r2SCAN+rVV10 run on Mn2TaSc2 (Cmmm) finished: density of states within about 0.2 eV of the Fermi energy = 0.849 states/eV per atom, spin polarisation in the vicinity of the Fermi level = -50.05 %, largest on-site spin moment = 1.853 Bohr magnetons
hybrid DFT (HSE06) run on Nb3Mo2Al (P4/mmm) finished: density of states within about 0.2 eV of the Fermi energy = 0.376 states/eV per atom, isotropic shear modulus μ (Hill approximation) = 87.62 GPa, Hill-averaged Young's modulus = 229.4 GPa, single-crystal elastic constant C11 = 365.5 GPa, single-crystal elastic constant C12 = 123.8 GPa, single-crystal elastic constant C13 = 130.2 GPa
hybrid DFT (HSE06) run on Zn4CuAg (C2/m), under biaxial strain of -3% in the (100) plane (remark: doubtful: it relaxed to a cell whose proportions differ from the given one's by over 8%) finished: density of states within about 0.2 eV of the Fermi energy = 0.182 states/eV per atom, E_strained − E_unstrained = 5.935 meV per atom, average of the two in-plane principal stresses (tension taken as positive) = -1.580 GPa
DFT-LDA run on Al8Ir (I4/mmm), under an applied pressure of 5 GPa finished: density of states within about 0.2 eV of the Fermi energy = 0.428 states/eV per atom
hybrid DFT (HSE06) run on Y2Cu2In (P4/mbm), +1.6% uniaxial strain along [110] finished: density of states within about 0.2 eV of the Fermi energy = 0.651 states/eV per atom, E_strained − E_unstrained = 1.159 meV per atom, σ (uniaxial, tension positive) = 1.062 GPa
AM05 run on Ag5Mn (Cmmm) finished: density of states within about 0.2 eV of the Fermi energy = 0.406 states/eV per atom, spin polarisation in the vicinity of the Fermi level = -28.98 %, largest on-site spin moment = 4.040 Bohr magnetons
DFT (r2SCAN) run on LiCu2Au (I-4m2), under biaxial strain of +0.8% in the (110) plane finished: density of states within about 0.2 eV of the Fermi energy = 0.251 states/eV per atom, mean Fermi speed = 10.24 10⁵ m/s, E_strained − E_unstrained = 1.029 meV per atom, average of the two in-plane principal stresses (tension taken as positive) = 1.566 GPa
DFT (r2SCAN) run on PbBa (P6_3/mmc) (remark: doubtful) finished: density of states within about 0.2 eV of the Fermi energy = 1.111 states/eV per atom, mean Fermi speed = 4.080 10⁵ m/s
MS1 run on Sn2Rh3Ca (P6/mmm), keeping the CaRh3Ge2 lattice (remark: doubtful) finished: density of states within about 0.2 eV of the Fermi energy = 0.252 states/eV per atom
r2SCAN+rVV10 run on Ni3AgSn2Sb (Cm) finished: density of states within about 0.2 eV of the Fermi energy = 0.418 states/eV per atom
DFT (r2SCAN) run on MgScIr4 (F-43m), +1% uniaxial strain along [111], other dimensions held finished: density of states within about 0.2 eV of the Fermi energy = 0.854 states/eV per atom, E_strained − E_unstrained = 1.872 meV per atom, σ (uniaxial, tension positive) = 3.591 GPa
hybrid DFT (HSE06) run on Ta3NbW2Ru2 (Pmm2) finished: density of states within about 0.2 eV of the Fermi energy = 0.250 states/eV per atom
AM05 run on MgAuNb (P6_3/mmc) finished: density of states within about 0.2 eV of the Fermi energy = 0.844 states/eV per atom
DFT (PBEsol) run on LaB4C4 (P-6m2), under biaxial strain of +2.4% in the (0001) plane finished: density of states within about 0.2 eV of the Fermi energy = 0.446 states/eV per atom, E_strained − E_unstrained = 23.37 meV per atom, average of the two in-plane principal stresses (tension taken as positive) = 11.74 GPa
hybrid DFT (HSE06) run on Sc4Sb2PS (P4/mmm), keeping the Sc4Sb2PSe lattice finished: density of states within about 0.2 eV of the Fermi energy = 0.234 states/eV per atom
r2SCAN+D3(BJ)-ATM+SOC run on Cu2Pd4YSi (R-3m), under biaxial strain of +1.5% in the (0001) plane finished: density of states within about 0.2 eV of the Fermi energy = 0.450 states/eV per atom, E_strained − E_unstrained = 4.760 meV per atom, average of the two in-plane principal stresses (tension taken as positive) = 3.368 GPa
hybrid DFT (HSE06) run on Ga2CoIr2FeHf2 (P-4m2) finished: density of states within about 0.2 eV of the Fermi energy = 0.125 states/eV per atom, spin polarisation in the vicinity of the Fermi level = 92.66 %, isotropic shear modulus μ (Hill approximation) = 100.1 GPa, Hill-averaged Young's modulus = 257.6 GPa, single-crystal elastic constant C11 = 348.7 GPa, single-crystal elastic constant C12 = 104.7 GPa
rSCAN run on rock-salt HgSe (Fm-3m), under an applied pressure of 3 GPa finished: density of states within about 0.2 eV of the Fermi energy = 0.461 states/eV per atom, mean Fermi speed = 6.241 10⁵ m/s
HSEsol run on Zr2RuGe2 (P4/mbm), -1% uniaxial strain along [110] finished: density of states within about 0.2 eV of the Fermi energy = 0.224 states/eV per atom, E_strained − E_unstrained = 1.647 meV per atom, σ (uniaxial, tension positive) = -3.096 GPa
DFT (PBEsol) run on InAl2B2BiSb4 (Imm2), shear strain of +1.5% between the [001] and [100] directions finished: density of states within about 0.2 eV of the Fermi energy = 0.128 states/eV per atom, E_strained − E_unstrained = 0.679 meV per atom, shear stress σ_s = 0.574 GPa
rVV10 run on SbPS (P4/nmm) finished: density of states within about 0.2 eV of the Fermi energy = 0.280 states/eV per atom
HSE03+SOC run on Pt2GeSi2 (P6_3/mmc) finished: density of states within about 0.2 eV of the Fermi energy = 0.257 states/eV per atom
DFT (r2SCAN) run on Ti2C (P-3m1) finished: density of states within about 0.2 eV of the Fermi energy = 0.707 states/eV per atom, mean Fermi speed = 2.711 10⁵ m/s
DFT (r2SCAN) run on Ni3PtPd3Mn (P-4m2) (remark: doubtful) finished: density of states within about 0.2 eV of the Fermi energy = 0.879 states/eV per atom, spin polarisation in the vicinity of the Fermi level = -55.99 %, largest on-site spin moment = 3.912 Bohr magnetons